Simulation summary

near-interfacial C_i defect in the SiO2-on-4H-SiC(11-20) structure, depth 0.7 Å in amorphous SiO2 measured from interface 2, bonds to 1 C and 1 O in the +2 charge state and to 1 O and 2 Si in the -2 state by HISS (remark: one site in one model; a metastable level in HSE06; includes a wider rearrangement of the stack; the same calculation in HSE06 missed its lab check) => transition level above valence band of 4H-SiC (+2/+1) 2.03 eV, transition level above valence band of 4H-SiC (+1/0) 0.52 eV